First-principles data

compound	case	functional	remark	ion-clamped dielectric constant in the a direction	high-frequency dielectric constant along b	clamped-ion dielectric constant in the c direction
perovskite BaTiO3:Nd,Al (3 Nd_Ba + 3 Al_Ti per 8 f.u.)	one quasirandom arrangement, vanishing stress tensor, sp. gr. P1, pseudocubic directions labeled so that a ≤ b ≤ c	DFT (PBEsol)	the same calculation in PBEsol on the r2SCAN+rVV10 structure missed its lab check	5.65	5.75	5.73
rutile-phase TiO2 containing 2 In in place of Ti and 1 vacant O site per 16 formula units	most stable of the configurations tested, unstressed P1 structure, axes as in ideal rutile with a ≤ b	DFT (PBEsol)	the same calculation in PBEsol on the r2SCAN+rVV10 structure missed its lab check; the rutile cell can't hold a distortion that may lower it	6.24	6.23	7.35
CaTiO3 perovskite, 1 Ca replaced by K and 1 Ti replaced by Nb, 8 formula units	one quasirandom arrangement, vanishing stress tensor, sp. gr. P1, pseudocubic directions labeled so that a ≤ b ≤ c	DFT (PBEsol)	the same calculation in PBEsol on the r2SCAN+rVV10 structure missed its lab check	6.16	6.04	6.06
Ruddlesden-Popper Sr5Ti4O13 supercell (2 f.u.) in which Ba replaces 4 of the Sr atoms	lowest arrangement found, stress-free, space group Fmm2, the ideal Ruddlesden-Popper cell's axes a ≤ b	PBEsol on r2SCAN+rVV10 geometries	this method missed its lab check	5.88	5.88	5.74